outward N diffusion at TiSi(210) (Si/Ti termination), axes b < c < a, the most weakly bound atom of an adsorbed layer of 10.3 N atoms/nm² (10 per cell), with the others left on the surface, from its most stable site up to 2.15 Å deep to that on the surface
functional: BEEF-vdW on rescaled rev-vdW-DF2 geometries
remark: not checked against measurements; the layer reconstructs the surface, and other reconstructions may be lower
ZPE-uncorrected overall barrier: 1.81 eV

monolayer phosphorene (free-standing) containing Ni_P
functional: HSE
remark: depends on the cell's size; the carrier is lower when delocalised; such values missed their lab check
(1+/0) level relative to the valence band maximum: -0.44 eV
(1+/0) level's depth below the conduction band minimum: 2.04 eV
(+1/0) charge transition level relative to the vacuum level: -5.90 eV

P63mc phase of GaN incorporating 1.2×10²¹ Ca atoms per cm³ in place of 2.78% of its Ga atoms, neutral dopants in a periodic supercell, undoped r2SCAN lattice parameters, without SOC
functional: HSE06 on r2SCAN geometries
remark: not checked against measurements
calculated undoped host band gap: 3.199 eV

m-hafnium dioxide, complex of substitutional Sc on the Hf site and interstitial Cu (Sc_Hf–Cu_i), total magnetic moment 1 μB for q = +1 and 0 μB for q = 0
functional: HSE
remark: the host also self-traps holes; such energies were too low in their lab check
vertical emission energy for radiative hole capture at charge state 0: 1.15 eV
E_abs for hole photoemission to the valence band from q = +1 (vertical): 4.23 eV